Calculated properties

When HfGeSi (Cmcm, #63) (compare: mixture) is calculated with PBEsol against the same mixture, the formation energy with respect to competing phases (PBEsol) is -11 meV atom⁻¹.
We ran PBEsol against the same mixture on Ti3O4 (I4/mmm, #139) (compare: mixture) and found that its formation energy with respect to competing phases (PBEsol) is 8 meV atom⁻¹.
We ran PBEsol against the same mixture on Tl5TmLi2 (P4/mmm, #123) (compare: mixture) and found that its formation energy with respect to competing phases (PBEsol) is 15 meV atom⁻¹.
When Ti4O5 (I4/m, #87) (compare: mixture) is calculated with PBEsol against the same mixture, the formation energy with respect to competing phases (PBEsol) is 28 meV atom⁻¹.
When Ni16Mg6P7 (Fm-3m, #225) (compare: mixture) is calculated with PBEsol against the same mixture, the formation energy with respect to competing phases (PBEsol) is 6 meV atom⁻¹.
When Mo6IrSi (Pm-3) (compare: mixture) is calculated with PBEsol against the same mixture, the formation energy with respect to competing phases (PBEsol) is 26 meV atom⁻¹.
We ran PBEsol against the same mixture on SrPd2Zn2 (I4/mmm) (compare: mixture) and found that its formation energy with respect to competing phases (PBEsol) is 67 meV atom⁻¹.
We ran PBEsol against the same mixture on PdBeLiBr5 (Pm, #6) (compare: mixture) and found that its formation energy with respect to competing phases (PBEsol) is 37 meV atom⁻¹.
We ran PBEsol against the same mixture on Cu2SrO2 (I41/amd, #141) (compare: mixture) and found that its formation energy with respect to competing phases (PBEsol) is 25 meV atom⁻¹.
We ran PBEsol against the same mixture on Pd9SrAs2P3 (P63/mmc, #194) (compare: mixture) and found that its formation energy with respect to competing phases (PBEsol) is 27 meV atom⁻¹.
When NpCa2LiO6 (P21/c, #14) (compare: mixture) is calculated with PBEsol against the same mixture, the formation energy with respect to competing phases (PBEsol) is -12 meV atom⁻¹.
When Sn2AsS (R-3m, #166) (compare: mixture) is calculated with PBEsol against the same mixture, the formation energy with respect to competing phases (PBEsol) is 61 meV atom⁻¹.